First-principles data

When Sr6Ga2O8(NH2)F (C2) is calculated with r²SCAN, the modulus of elasticity in shear is 42 GPa and the Young's modulus of elasticity is 107 GPa.
We ran r²SCAN on a (112)-oriented surface of iridium zinc germanide Ir2ZnGe2 (P-4c2) and found that its E_vac − E_F is 4.62 eV.